DFT results

amorphous TiO₂ surface bearing 4.1 OH groups per nm², reaction C4H10O3P* + H2O → BuPO3H2 + OH* at a full inhibitor layer of butylphosphonic acid (bound by BuPO3H2 + OH* → PC4H10O3* + H2O; 3.4 per nm²), 1.46 nm² surface unit cell by r2SCAN+rVV10 (remark: one patch of a glass that a learned potential made) → length of the new O-Ti bond in the product 1.89 Å